First-principles data

formula & space group & case & method & remark & result \\
\hline
InGaZnO4 & P2/m & Sn_In–Zn_Ga center, Ga and Zn ordered in rows, charge 0, on the In site with 6 O at 2.17 to 2.23 Å, atom: O with 1 Zn at 2.07 Å, 1 Sn at 2.09 Å and 2 In at 2.21 Å, 2.1 Å from the defect & HSE06 ΔSCF on r2SCAN geometries & such values missed their lab check & core-level O 1s binding-energy shift (relative to the same site in the perfect crystal) 0.09 eV; core-level O 1s binding-energy shift (relative to the mean over O's sites in the perfect crystal) -0.01 eV \\
p(2×1)-O/Mo(110) (0.5 ML, threefold hollow) & - & O atom (in C5HF6O2; bonded to C, and to 3 Mo of the surface; one of 2 alike) of reacted hexafluoroacetylacetone (enol) (split into C5HF6O2 (on Mo) and H (on O)), surface coverage 0.89 nm⁻² & PBEsol ΔSCF on r2SCAN+rVV10 geometries & not checked against measurements; other products may be lower & core-level O 1s binding-energy shift (relative to O bonded to C in gaseous Hhfac, after adding the adsorbate-free surface's work function) -1.49 eV \\
SiO2-covered 4H-SiC(11-20) & - & O atom (bonded to 1 C at 1.20 Å; bonded to the added C; 1.8 Å into the amorphous SiO2 from the interface) at interstitial C (charge 0; 0.8 Å into the amorphous SiO2 from the interface) in a stack & PBEsol ΔSCF on HSE06 geometries & atoms' shifts narrowly missed their lab check; one small model of the interface; atoms move off their sites & core-level O 1s binding-energy shift (relative to the mean line inside the amorphous SiO2 without the defect) -1.69 eV; initial-state part of the O 1s shift (relative to the mean line inside the amorphous SiO2 without the defect) -0.31 eV; final-state (screening) part of the O 1s shift (relative to the mean line inside the amorphous SiO2 without the defect) -1.38 eV \\
silanol-terminated SiO2 (α-cristobalite, (101) face) with 4.9 single ≡Si–OH sites per nm² & - & O atom (in C2H8GaHfO3; bonded to Ga and Hf; accepting an H bond from O) of the adsorbed product of the step Hf-O-H* + GaMe3 → Hf-O-GaMe2* + CH4 (earlier: HfCl4 binds at O-H and loses Cl as HCl, then H2O replaces the grafted group's Cl with OH, releasing HCl (three times)), surface coverage 0.61 nm⁻² & HSE06 ΔSCF on r2SCAN+rVV10 geometries & not checked against measurements; the product may have lower forms & core-level O 1s binding-energy shift (relative to O bonded to 2 H in gaseous H2O) -4.18 eV \\
TiN(001)/monoclinic HfO2(010)/TiN(001) capacitor with excess oxygen (7.5 atoms/nm²) & - & O atom (bonded to 4 Hf at 2.06 to 2.38 Å; 4.5 Å into the monoclinic HfO2(010) from the electrode's outer plane) in a stack & r2SCAN ΔSCF & atoms' shifts narrowly missed their lab check; one small model of the interface; the shift's zero is unsure by a few tenths of an eV & core-level O 1s binding-energy shift (relative to the mean line 3 to 5.5 Å from the metal in the monoclinic HfO2(010)) 0.25 eV \\
HfZrO4 & Pc & interstitial H next to interstitial O, polar orthorhombic phase, Hf and Zr in alternate (001) planes, charge -1, on the O site with 2 Hf at 2.04 to 2.14 Å and 1 Zr at 2.17 Å, atom: O with 2 Hf at 2.05 to 2.07 Å, 1 Zr at 2.18 Å and 5 O at 2.35 to 2.65 Å, part of the defect & PBEsol ΔSCF on r2SCAN geometries & such values missed their lab check & core-level O 1s binding-energy shift (relative to the mean over O's sites in the perfect crystal) -0.86 eV \\
rutile GeO2 & P42/mnm & As_Ge–V_Ge center, charge -3, atom: O with 1 As at 1.71 Å and 1 Ge at 1.81 Å, 1.7 Å from the defect & HSE06 ΔSCF on r2SCAN geometries & such values missed their lab check & core-level O 1s binding-energy shift (relative to the perfect crystal) -1.82 eV \\
orthorhombic Hf0.5Zr0.5O2 between TiN(111) electrodes with 5.6 more O per nm² & - & O atom (bonded to 2 Hf at 2.14 to 2.29 Å and 3 Ti at 2.17 to 2.47 Å; 1.5 Å outside the electrode's outer plane that the polarization points towards) in a stack & r2SCAN ΔSCF & atoms' shifts narrowly missed their lab check; one small model of the interface; the oxide has a head-to-head domain wall; the shift's zero is unsure by a few tenths of an eV & core-level O 1s binding-energy shift (relative to the mean line 3 to 5.5 Å from the metal in the orthorhombic Hf0.5Zr0.5O2) 0.00 eV \\
monoclinic HfO2 & - & B_Hf, charge -1, atom: O with 3 Hf at 2.06 to 2.11 Å, 2.3 Å from the defect & HSE06 ΔSCF on r2SCAN geometries & such values missed their lab check & core-level O 1s binding-energy shift (relative to the same site in the perfect crystal) -1.06 eV; core-level O 1s binding-energy shift (relative to the mean over O's sites in the perfect crystal) -0.80 eV \\
beta-Si3N4 & - & B_Si–O_i center, charge -1, atom: O with 1 N at 1.52 Å and 1 Si at 1.77 Å, part of the defect & PBEsol ΔSCF on r2SCAN geometries & such values missed their lab check & core-level O 1s binding-energy shift (relative to O on N's site at charge +1) -3.12 eV \\
amorphous Ga-Zn oxide (Ga:Zn = 5:1) & - & O atom (of those within 4 Å) whose 1s level changes most at an O vacancy holding one H (charge +1) & HSE06 ΔSCF on r2SCAN geometries & not checked against measurements; a learned potential made the glass; without the cell's charged background, about 0.2 eV higher per unit of positive charge; some sites include a lasting rearrangement of the glass & core-level O 1s binding-energy shift (relative to its element's mean in the defect-free film, mean over 6 sites) 0.02 eV; core-level O 1s binding-energy shift (relative to its element's mean in the defect-free film, lowest of 6 sites) -0.82 eV; core-level O 1s binding-energy shift (relative to its element's mean in the defect-free film, highest of 6 sites) 1.12 eV \\
Ga-terminated GaAs(001) capped with HfO2 & - & O atom (bonded to 3 Hf at 1.99 to 2.25 Å; 1.5 Å into the amorphous HfO2 from the interface) in a stack & HSE06 ΔSCF & atoms' shifts narrowly missed their lab check; one small model of the interface & core-level O 1s binding-energy shift (relative to the mean line inside the amorphous HfO2) -0.77 eV \\
interface model of monoclinic HfO2(001) on a-SiO2 & - & O atom (bonded to 1 Si at 1.65 Å and 2 Hf at 2.11 to 2.37 Å; 1.6 Å from the defect's centre; 0.1 Å into the amorphous SiO2 from the interface) at an O vacancy with added 2 H (charge +2; 0.1 Å into the monoclinic HfO2 from the interface) in a stack & r2SCAN ΔSCF on HSE06 geometries & atoms' shifts narrowly missed their lab check; one small model of the interface; includes this model's interface dipole & core-level O 1s binding-energy shift (relative to the mean line inside the monoclinic HfO2 without the defect) 1.87 eV \\
a-InZnO (In:Zn = 1:5) & - & O atom (neighbours Zn at 1.98 Å (which has 4 O), Zn at 2.02 Å (4 O), In at 2.18 Å (6 O), In at 2.23 Å (6 O); 3.78 Å from the defect) at an O vacancy holding one H (charge +1; as H on metal; the missing O was bonded to 4 Zn; nearest metals Zn at 1.9 Å, Zn at 2.0 Å, Zn at 2.0 Å, Zn at 2.8 Å and Zn at 3.1 Å) & r2SCAN ΔSCF & not checked against measurements; a learned potential made the glass; without the cell's charged background, about 0.2 eV higher per unit of positive charge & core-level O 1s binding-energy shift (relative to its element's mean in the defect-free film) -0.10 eV \\
bare C54-TiSi2(001) & - & O atom (bonded to C, and to Si and Ti of the surface) of intact adsorbed acetic acid, coverage 0.64 per nm² & r2SCAN ΔSCF on r2SCAN+rVV10 geometries & not checked against measurements; the thin slab distorts; the surface is metastable, as it has a lower form & core-level O 1s binding-energy shift (relative to O bonded to C in gaseous AcOH, after adding the adsorbate-free surface's work function) -2.35 eV; initial-state part of the O 1s shift (relative to O bonded to C in gaseous AcOH, after adding the adsorbate-free surface's work function) 1.25 eV; final-state (screening) part of the O 1s shift (relative to O bonded to C in gaseous AcOH, after adding the adsorbate-free surface's work function) -3.60 eV \\
a-InGaO (In:Ga = 1:1) & - & O atom (of a hydroxyl; neighbours Ga at 1.86 Å (which has 4 O), In at 2.14 Å (5 O); H at 1.038 Å; 1.04 Å from the defect) at interstitial H (charge +1; as a hydroxyl; nearest metals Ga at 2.4 Å, In at 2.7 Å, Ga at 2.8 Å, In at 2.9 Å and In at 3.1 Å) & HSE06 ΔSCF on r2SCAN geometries & a learned potential made the glass; includes a lasting rearrangement of the glass; without the cell's charged background, about 0.2 eV higher per unit of positive charge & core-level O 1s binding-energy shift (relative to its element's mean in the defect-free film) 1.06 eV \\
amorphous phase of In-Ga-Zn-O with 2:1:1 cation stoichiometry & - & O atom (neighbours Ga at 1.90 Å (which has 6 O), Zn at 2.02 Å (4 O), In at 2.12 Å (5 O), In at 2.29 Å (6 O)), quenched, defect-free, sample ID 3 & LAK ΔSCF on r2SCAN geometries & not checked against measurements; a learned potential made the glass & core-level O 1s binding-energy shift (relative to its element's mean in the defect-free film) 0.15 eV \\
clean GaN(10-10) surface & - & O atom (bonded to H and C; donating an H bond to N) of intact adsorbed acetic acid, surface coverage 1.01 nm⁻² & HSE06 ΔSCF on r2SCAN+rVV10 geometries & not checked against measurements; at best metastable, as a reacted form is lower & core-level O 1s binding-energy shift (relative to O bonded to H and C in gaseous AcOH) -3.76 eV \\
amorphous In-Ga-Zn oxide (In:Ga:Zn = 2:3:1) & - & O atom (neighbours Ga at 1.84 Å (which has 4 O), Zn at 1.92 Å (4 O), Zn at 1.98 Å (4 O); 2.78 Å from the defect) at interstitial H (charge -1; as H on metal; nearest metals Zn at 1.6 Å, Ga at 2.6 Å, Ga at 2.7 Å, Ga at 3.1 Å and Ga at 3.1 Å) & LAK ΔSCF on r2SCAN geometries & not checked against measurements; a learned potential made the glass; usually not the lowest form at this charge; without the cell's charged background, about 0.2 eV higher per unit of positive charge & core-level O 1s binding-energy shift (relative to its element's mean in the defect-free film) -0.08 eV \\
amorphous phase of In-Ga-Zn-O with 1:1:2 cation stoichiometry & - & O atom (neighbours Zn at 1.88 Å (which has 4 O), In at 2.13 Å (5 O), In at 2.26 Å (6 O), In at 2.48 Å (6 O)), quenched, defect-free, sample ID 2 & LAK ΔSCF on r2SCAN geometries & not checked against measurements; a learned potential made the glass & core-level O 1s binding-energy shift (relative to its element's mean in the defect-free film) -0.46 eV \\
amorphous Ga2O3 & - & O atom (neighbours Ga at 1.94 Å (which has 5 O), Ga at 2.01 Å (5 O), Ga at 2.04 Å (6 O), Ga at 2.04 Å (5 O)), defect-free, quenched sample 4 & HSE06 ΔSCF on r2SCAN geometries & not checked against measurements; a learned potential made the glass & core-level O 1s binding-energy shift (relative to its element's mean in the defect-free film) -0.19 eV \\
O-terminated TiN(111) (1 ML of O on the sites of the next N layer, with H on one third of the O atoms) & - & O atom (bonded to O, and to Ti of the surface; accepting an H bond from O; one of 2 alike) of intact adsorbed O3, surface coverage 1.08 nm⁻² & RPBE ΔSCF on r2SCAN+rVV10 geometries & not checked against measurements; an idealized termination; at best metastable, as a reacted form is lower; a bond of the surface opens & core-level O 1s binding-energy shift (relative to O bonded to O in gaseous O3, after adding the adsorbate-free surface's work function) -7.00 eV \\
alpha-Al2O3 & R-3c & F_O–V_O center, charge -1, atom: O with 3 Al at 1.79 to 1.85 Å, 2.6 Å from the defect & HSE06 ΔSCF on r2SCAN geometries & such values missed their lab check & core-level O 1s binding-energy shift (relative to the perfect crystal) -1.13 eV \\
Al2O3 on cation-terminated In0.5Ga0.5As(001) & - & O atom (bonded to 3 Al at 1.76 to 1.95 Å; 2.6 Å from the defect's centre; 5.6 Å into the amorphous Al2O3 from the interface) at an O vacancy (charge 0; 4.5 Å into the amorphous Al2O3 from the interface) in a stack & HSE06 ΔSCF & atoms' shifts narrowly missed their lab check; one small model of the interface; the alloy is an ordered stand-in & core-level O 1s binding-energy shift (relative to the mean line inside the amorphous Al2O3 without the defect) -0.95 eV \\